## a shorted capacitor of polar (Pca21) HfO2 (111) between V(111) electrodes, 6 cation planes thick, bcc V strained to fit the film, abrupt single-domain model, polarization counted from cubic fluorite, at the interface that the polarization points toward
r²SCAN+rVV10 results
remark: not checked against measurements; an electrode reconstructed
distance between the film's outermost cation plane and the first electrode plane: 2.30 Å
interface-plane rumpling on the electrode side: 0.36 Å
areal Bader charge density of the nearer half of the electrode: 1.42 e/nm²
average Bader charge per O atom in the film's outermost O layer: -1.36 e
height of the film's outermost O atom relative to its last cation plane: 1.03 Å

## PbTiO3(001) slab in the tetragonal P4mm phase between two O-terminated IrO2(110) contacts held at equal potential, 11 cation planes thick, ending in PbO, rutile IrO2 strained to fit the film, single domain, at the interface that the polarization points away from
r²SCAN+rVV10 results
remark: not checked against measurements; an electrode reconstructed; an interface reacted
distance between the film's outermost cation plane and the first electrode plane: 1.82 Å
interface-plane rumpling on the electrode side: 0.82 Å
areal Bader charge density of the nearer half of the electrode: 0.03 e/nm²
average Bader charge per O atom in the film's outermost O layer: -1.02 e
height of the film's outermost O atom relative to its last cation plane: 1.96 Å

## short-circuited Cr(110)/ZrO2(001)/Cr(110) capacitor with a polar Pca2_1 film, 8 cation planes thick, bcc Cr strained to fit the film, abrupt single-domain model, polarization counted from cubic fluorite, at the interface that the polarization points toward
r²SCAN+rVV10 results
remark: not checked against measurements
distance between the film's outermost cation plane and the first electrode plane: 2.42 Å
interface-plane rumpling on the electrode side: 0.53 Å
areal Bader charge density of the nearer half of the electrode: 1.31 e/nm²
average Bader charge per O atom in the film's outermost O layer: -1.32 e
height of the film's outermost O atom relative to its last cation plane: 0.96 Å

## a shorted capacitor of polar (Pca21) Hf0.5Zr0.5O2 (111) between Pt(111) electrodes, 6 cation planes thick, ordered alloy, fcc Pt strained to fit the film, abrupt single-domain model, polarization counted from cubic fluorite, with Nb in place of all the outermost cations and 1/2 O added for each outermost cation at its top interface, polarized toward the top interface, at the interface that the polarization points away from
r²SCAN+rVV10 results
remark: not checked against measurements; an electrode reconstructed; the film became distorted at an interface
distance between the film's outermost cation plane and the first electrode plane: 3.01 Å
interface-plane rumpling on the electrode side: 0.16 Å
areal Bader charge density of the nearer half of the electrode: 0.35 e/nm²
average Bader charge per O atom in the film's outermost O layer: -1.21 e
height of the film's outermost O atom relative to its last cation plane: 1.09 Å

## short-circuited capacitor of tetragonal P4mm PbZr0.5Ti0.5O3(001) with Rh-terminated RhAl(001) electrodes, 16 cation planes thick, ending in (Zr,Ti)O2 below and PbO above, ordered alloy, CsCl-type RhAl strained to fit the film, abrupt single-domain model, polarized toward the top interface, at the interface that the polarization points toward
r²SCAN+rVV10 results
remark: not checked against measurements; the electrode is strained by up to 5.2%
distance between the film's outermost cation plane and the first electrode plane: 2.59 Å
interface-plane rumpling on the electrode side: 0.06 Å
areal Bader charge density of the nearer half of the electrode: -1.67 e/nm²
average Bader charge per O atom in the film's outermost O layer: -1.21 e
height of the film's outermost O atom relative to its last cation plane: -0.35 Å

## a shorted capacitor of wurtzite Al0.86B0.14N (0001) between N-ended TiN(111) electrodes, 8 cation planes thick, ordered alloy with zigzag chains of the rarer cation, rock-salt TiN strained to fit the film, single domain, at the interface that the polarization points away from
r²SCAN+rVV10 results
remark: not checked against measurements; an electrode reconstructed; an interface reacted
distance between the film's outermost cation plane and the first electrode plane: 3.21 Å
interface-plane rumpling on the electrode side: 0.45 Å
areal Bader charge density of the nearer half of the electrode: 4.46 e/nm²
average Bader charge per N atom in the film's outermost N layer: -2.18 e
height of the film's outermost N atom relative to its last cation plane: 1.27 Å

## short-circuited metal-insulator-metal stack (metal: Mo(110), insulator: wurtzite Al0.67Sc0.33N(0001)), 8 cation planes thick, ordered alloy with zigzag chains of the rarer cation, bcc Mo strained to fit the film, abrupt single-domain model, with W in place of the metal of the electrode's first plane at its top interface, polarized toward the top interface, at the interface that the polarization points toward
r²SCAN+rVV10 results
remark: not checked against measurements
distance between the film's outermost cation plane and the first electrode plane: 2.62 Å
interface-plane rumpling on the electrode side: 0.35 Å
areal Bader charge density of the nearer half of the electrode: -3.78 e/nm²
average Bader charge per N atom in the film's outermost N layer: -2.21 e
height of the film's outermost N atom relative to its last cation plane: -0.36 Å

## a shorted capacitor of polar (Pca21) Hf0.5Zr0.5O2 (001) between W(110) electrodes, 8 cation planes thick, ordered alloy, bcc W strained to fit the film, abrupt single-domain model, polarization counted from cubic fluorite, with Ta in place of the metal of the electrode's first plane at its top interface, polarized away from the top interface, at the interface that the polarization points toward
r²SCAN+rVV10 results
remark: not checked against measurements
distance between the film's outermost cation plane and the first electrode plane: 2.55 Å
interface-plane rumpling on the electrode side: 0.33 Å
areal Bader charge density of the nearer half of the electrode: -0.17 e/nm²
average Bader charge per O atom in the film's outermost O layer: -1.26 e
height of the film's outermost O atom relative to its last cation plane: 0.89 Å

## wurtzite Al0.67Sc0.33N (0001) film on a Mo(110) bottom contact and under an Al(111) top contact, electrodes shorted, 8 cation planes thick, ordered alloy with zigzag chains of the rarer cation, bcc Mo and fcc Al strained to fit the film, abrupt single-domain model, polarized toward the top interface, at the interface that the polarization points away from
r²SCAN+rVV10 results
remark: not checked against measurements
distance between the film's outermost cation plane and the first electrode plane: 2.55 Å
interface-plane rumpling on the electrode side: 0.28 Å
areal Bader charge density of the nearer half of the electrode: 3.24 e/nm²
average Bader charge per N atom in the film's outermost N layer: -2.02 e
height of the film's outermost N atom relative to its last cation plane: 0.86 Å

## short-circuited bottom SrRuO3(001) (SrO-terminated) / tetragonal P4mm PbTiO3(001) / top Al(001) capacitor, 17 cation planes thick, ending in TiO2, cubic perovskite SrRuO3 and fcc Al strained to fit the film, abrupt single-domain model, polarized away from the top interface, at the interface that the polarization points away from
r²SCAN+rVV10 results
remark: not checked against measurements; an electrode reconstructed
distance between the film's outermost cation plane and the first electrode plane: 2.29 Å
interface-plane rumpling on the electrode side: 0.00 Å
areal Bader charge density of the nearer half of the electrode: 7.02 e/nm²
average Bader charge per O atom in the film's outermost O layer: -1.43 e
height of the film's outermost O atom relative to its last cation plane: 0.45 Å

## a shorted capacitor of wurtzite AlN (0001) between Pt(111) electrodes, 8 cation planes thick, fcc Pt strained to fit the film, single domain, with 1/3 F added for each outermost cation at its top interface, polarized toward the top interface, at the interface that the polarization points toward
r²SCAN+rVV10 results
remark: not checked against measurements; an electrode reconstructed; the film reconstructed here
distance between the film's outermost cation plane and the first electrode plane: 2.42 Å
interface-plane rumpling on the electrode side: 0.19 Å
areal Bader charge density of the nearer half of the electrode: -5.38 e/nm²
average Bader charge per F atom in the film's outermost F layer: -0.92 e
average Bader charge per N atom in the film's outermost N layer: -2.17 e
height of the film's outermost F atom relative to its last cation plane: -1.62 Å

## short-circuited capacitor of tetragonal P4mm PbZr0.5Ti0.5O3(001) with Ni-terminated NiAl(001) electrodes, 17 cation planes thick, ending in (Zr,Ti)O2, ordered alloy, CsCl-type NiAl strained to fit the film, abrupt single-domain model, at the interface that the polarization points toward
r²SCAN+rVV10 results
remark: not checked against measurements
distance between the film's outermost cation plane and the first electrode plane: 1.75 Å
interface-plane rumpling on the electrode side: 0.00 Å
areal Bader charge density of the nearer half of the electrode: -0.64 e/nm²
average Bader charge per O atom in the film's outermost O layer: -1.25 e
height of the film's outermost O atom relative to its last cation plane: -0.26 Å

## short-circuited TiN(111)/Al0.67Sc0.33N(0001)/TiN(111) capacitor with a wurtzite film and Ti-terminated electrodes, 8 cation planes thick, ordered alloy with zigzag chains of the rarer cation, rock-salt TiN strained to fit the film, abrupt single-domain model, with 1/3 H added for each outermost cation at its top interface, polarized toward the top interface, at the interface that the polarization points toward
r²SCAN+rVV10 results
remark: not checked against measurements; the electrode is strained by up to 5.6%
distance between the film's outermost cation plane and the first electrode plane: 2.69 Å
interface-plane rumpling on the electrode side: 0.17 Å
areal Bader charge density of the nearer half of the electrode: 2.09 e/nm²
average Bader charge per H atom in the film's outermost H layer: -0.77 e
average Bader charge per N atom in the film's outermost N layer: -2.23 e
height of the film's outermost H atom relative to its last cation plane: 1.69 Å

## a shorted capacitor of tetragonal (P42/nmc) Hf0.5Zr0.5O2 (100) between Ni(001) electrodes, 8 cation planes thick, ordered alloy, clamped to the polar phase's lattice, pseudocubic indices, fourfold axis in the plane along the polar phase's long axis, fcc Ni strained to fit the film, abrupt single-domain model, at the wider of its two interfaces
r²SCAN+rVV10 results
remark: not checked against measurements
distance between the film's outermost cation plane and the first electrode plane: 2.59 Å
interface-plane rumpling on the electrode side: 0.25 Å
areal Bader charge density of the nearer half of the electrode: 0.97 e/nm²
mean magnetic moment in the electrode's first plane: 0.74 μB
average Bader charge per O atom in the film's outermost O layer: -1.25 e
height of the film's outermost O atom relative to its last cation plane: 1.08 Å

## a shorted capacitor of polar (Pca21) Hf0.5Zr0.5O2 (111) between Rh(111) electrodes, 6 cation planes thick, ordered alloy, fcc Rh strained to fit the film, abrupt single-domain model, polarization counted from cubic fluorite, with 1/2 O removed for each outermost cation at its top interface, polarized toward the top interface, at the interface that the polarization points away from
r²SCAN+rVV10 results
remark: not checked against measurements
distance between the film's outermost cation plane and the first electrode plane: 2.86 Å
interface-plane rumpling on the electrode side: 0.13 Å
areal Bader charge density of the nearer half of the electrode: 0.87 e/nm²
average Bader charge per O atom in the film's outermost O layer: -1.23 e
height of the film's outermost O atom relative to its last cation plane: 0.97 Å

## short-circuited Ru(0001)/HfO2(111)/Ru(0001) capacitor with a polar Pca2_1 film, 6 cation planes thick, hcp Ru strained to fit the film, abrupt single-domain model, polarization counted from cubic fluorite, with 1 O added for each outermost cation at its top interface, polarized toward the top interface, at the interface that the polarization points toward
r²SCAN+rVV10 results
remark: not checked against measurements
distance between the film's outermost cation plane and the first electrode plane: 3.47 Å
interface-plane rumpling on the electrode side: 0.19 Å
areal Bader charge density of the nearer half of the electrode: 6.70 e/nm²
average Bader charge per O atom in the film's outermost O layer: -1.13 e
height of the film's outermost O atom relative to its last cation plane: 2.21 Å